First-principles data

Compound, Space group, System, Functional, Result
Ba2PSbZn, No. 11, at 300 kelvin, r2SCAN+rVV10, lattice thermal conductivity κ_L of an individual 100 nm crystallite along the a axis 0.78 W/m·K; grain-interior phonon thermal conductivity parallel to b at 100 nm grain size 2.3 W/m·K; κ_L ∥ c (within one 100 nm grain) 0.94 W/m·K
Al6MoO16Sr4, No. 119, -, HSE06, ε_inf 2.57; RI 1.60; birefringence 0.006; optical reflectivity at photon energies below E_g 0.054; optical polarizability 34.9 Å³ per formula unit